Computed values

DFT-PBEsol predicts that LaCuSnS3 (P21/m) (on the lattice of YCuSnS3) has a mean distance to the closest neighbouring atom of 2.474 Å and a mean La-site bond distance (CN = 6) of 2.788 Å.

DFT-PBEsol gives Ag2Cu3Zn (P4/mmm) a density of states N(E) averaged over approximately EF ± 0.2 eV of 0.293 states/eV per atom, a Voigt–Reuss–Hill shear modulus of 35.25 GPa, a Hill Young's modulus EH of 97.46 GPa, an elastic stiffness coefficient c11 of 198.2 GPa, an elastic stiffness coefficient c12 of 89.83 GPa and an elastic stiffness coefficient c13 of 132.1 GPa.